Within HSE06@PBE, the (100) facet of SrCl2 (strontium dichloride) (Pnnm, #58) (slab thickness = 9.9 Å) is found to have a calculated minimum direct band gap of 6.366 eV. As measured, bulk SrCl2 (Fm-3m) has a band gap of 7.5 eV. Within vdW-DF-cx, TaNbAsP (Imm2, #44) (remark: doubtful) is found to have a Fermi-surface average of v_F of 3.201 10⁵ m/s. Within PET-OMat-S (machine-learned potential), Li substituting for Mg in SrMgF4 (Cmc21) (1 in 4) is found to have a substitution energy E_sub of 5.13 eV. Substitutional Cl on the O site (Cl_O) (next to 2 Zr) in ZrTiO4 (zirconium titanate) (Pmc21, #26) (1 out of 16) was studied in GGA-PBE (remark: doubtful: the moment doesn't fit the electron count, so bands are partly filled on this k-mesh), where its M_tot per cell equals 0.778 μ_B and its maximum atom-resolved spin moment equals 0.135 μ_B. The (11-20) facet of ScAlO3 (scandium orthoaluminate) (R-3, #148) (slab thickness = 5.0 Å) was studied in r²SCAN, where its IP equals 6.43 eV. Within LDA, EuGe2-type barium silicide (11-20) (slab thickness = 6.1 Å) is found to have a density of states N(E) averaged over approximately E_F ± 0.2 eV of 0.581 states/eV per atom. The (11-20) surface of TiCuAl3 (P3m1) (6.2 Å film) was studied in GGA-PBEsol, where its density of states N(E) averaged over approximately E_F ± 0.2 eV equals 0.782 states/eV per atom. hcp cobalt metal (0001) (slab thickness = 11.9 Å) was studied in LDA, where its vacuum work function equals 4.35 eV. Experimentally, it has a work function of 5.2 eV (single crystal, (0001) face, angle-resolved photoemission).